DFT results

[AM05] Sn2Pd9V (P4/mmm, #123), point defect In(Sn), 1 in 4: density of states N(E) averaged over approximately EF ± 0.4 eV = 0.596 states/eV per atom, near-EF spin polarization = 33.59 %, largest single-site spin moment (m_max) = 0.829 μB
[DFT-LDA] Ti2Nb (I4/mmm), (001) surface, 17.5 Å film (remark: doubtful: it includes the strain energy of another functional's geometry): surface energy σ = 1.9 J m⁻²
[HSE] Ni7Cu2 (P-31m), (11-20) surface, 6.4 Å film (remark: doubtful: the cells may be in different spin or electronic states, so their differences needn't come from the stated change): vacuum work function = 4.3 eV
[HSE] Al2In4P5As (Cm, #8), point defect As(P)^× (site 4 of 5), 48-atom cell: mean radial displacement of the defect's first coordination shell (positive outward) = 0.061 Å, maximum change in position of a host atom = 0.070 Å
[r²SCAN] Cd4Zn2S5Se (P1, #1): S-wave velocity of the polycrystalline material = 2.112 km/s, Debye temperature ΘD from the average sound velocity = 245.8 K
[PET-OMAD-S (machine-learned potential)] HfMoN2 (P-6m2) (remark: without LO-TO splitting): top zone-centre optical mode = 556 cm^-1
[DD-RSH-CAM] Ba3In2P4 (C2/c): calculated widest band gap in the vicinity of the Fermi level = 1.895 eV, calculated energy gap between occupied and unoccupied states = 1.895 eV
[PET-OMat-S (machine-learned potential)] K2AcBiSe4 (P2/m), Sr substituting for Ac, 1 in 4: substitution energy = 1.3 eV
[v2-sregTM] FeMgRb2H6 (P-3m1, #164): CBM effective mass = 1.45 mₑ
[vdW-DF2] YSeF (yttrium selenide fluoride) (P6_3/mmc, #194), (11-20) slab, 3.9 Å film: electron affinity (EA) = 5.1 eV
[r²SCAN] SrGeSe3 (C2/m, #12), (001) slab, 9.4 Å film: average nearest-neighbor distance ⟨dNN⟩ = 2.490 Å, slab thickness between the outermost nuclei = 7.453 Å, shortest interatomic distance = 2.290 Å
[r²SCAN+SOC] Ag3SeF2 (Immm, #71), (010) slab, 5.2 Å film: density of states N(E) averaged over approximately EF ± 0.2 eV = 0.244 states/eV per atom
[r²SCAN+D3(BJ)-ATM] MoSSe (Pmmn), sheet, 4 layers: electron affinity (EA) = 4.3 eV
[r²SCAN] Ta2Y2C3 (C2/m, #12), (001) slab, 16.3 Å film: average nearest-neighbor distance ⟨dNN⟩ = 2.212 Å, slab thickness between the outermost nuclei = 14.36 Å, shortest interatomic distance = 2.008 Å
[GGA-PBEsol] WDyB4 (Pbam, #55): net magnetic moment μ = 0.8 μB/atom
[HSE06+D3(BJ)] FeTaTe2 (P3m1, #156), atomically thin sheet, 1 layer (remark: doubtful: the cells may be in different spin or electronic states, so their differences needn't come from the stated change): electron affinity (EA) = 4.0 eV
[HSE] NiBaSb (P2_13, #198), (001) slab, 13.6 Å film: calculated band gap = 0.0 eV
[HSE] PtAu2Zn (P4mm), Mg substituting for Zn, 1 in 8: density of states N(E) averaged over approximately EF ± 0.4 eV = 0.247 states/eV per atom
[HSE] Ir7Cr (Fm-3m, #225), point defect Pd(Ir) (next to 12 Ir), 1 in 28: density of states N(E) averaged over approximately EF ± 0.4 eV = 0.605 states/eV per atom, near-EF spin polarization = 17.79 %, largest single-site spin moment (m_max) = 3.099 μB
[N12] Zr4BTe4 (C2/m, #12), (010) slab, 3.7 Å film (remark: doubtful: it includes the strain energy of another functional's geometry): surface energy σ = 1.0 J m⁻²
[GGA-PBEsol] CaNi4Sn6 (I-42m): mean atomic volume = 19 Å^3/atom
[r²SCAN] ZrIrAlGa (Cmc21): formation energy = -0.8 eV per atom
[GGA-PBEsol] Rh2LaP2 (I4/mmm, #139), (100) slab, 4.1 Å film: density of states N(E) averaged over approximately EF ± 0.2 eV = 0.991 states/eV per atom
[WC] AlAu2Hf (P6_3/mmc, #194), (10-10) slab, 7.6 Å film: vacuum work function = 4.3 eV
[r²SCAN+D3(BJ)] monoclinic sodium hexafluorovanadate(III): largest single-site spin moment (m_max) = 1.639 μB
[r²SCAN+rVV10] HfTe3 (hafnium tritelluride) (P2_1/m, #11), point defect Sn(Hf), 8.33% Sn: density of states N(E) averaged over approximately EF ± 0.4 eV = 0.354 states/eV per atom
[r²SCAN] B5P2As2Sb (R3m), Bi substituting for As (site 2 of 2), 1 in 6: calculated widest band gap in the vicinity of the Fermi level = 0.555 eV, calculated energy gap between occupied and unoccupied states = 0.555 eV
[HSE] Mg2Ga2Al3 (C2/m), (100) surface, 9.4 Å film: vacuum work function = 4.1 eV
[PET-OMAD-S (machine-learned potential)] HgLiKF6 (P312, #149), point defect He(i)^×, 27-atom cell, from the pure elements: energy of formation = 0.1 eV
[DD-r²SCANH] Cd3Mg3S4Te2 (P3m1, #156): calculated widest band gap in the vicinity of the Fermi level = 1.446 eV, calculated energy gap between occupied and unoccupied states = 1.446 eV
[GGA-PBEsol] Co7Nb (Fm-3m, #225), point defect V(Nb)^×, 32-atom cell: density of states N(E) averaged over approximately EF ± 0.4 eV = 1.229 states/eV per atom, near-EF spin polarization = -46.59 %, net μ_spin per cell = 37.16 μB, largest single-site spin moment (m_max) = 1.708 μB
[rVV10] GeBiGaTe4 (C2/m): mean atomic volume = 32 Å^3/atom